Calculated properties

r2SCAN meta-GGA predicts that orthorhombic AlKTe₂ (space group Immm, no. 71) has an E − E(C2/c) of 52.64 meV/atom.